First-principles data

formula	theory	remark	reaction energy at infinite separation of the adsorbed species [eV]
reaction H2* → 2 H* on Al-terminated θ-CuAl2(001)	optB88-vdW//rev-vdW-DF2	not checked against measurements	-0.22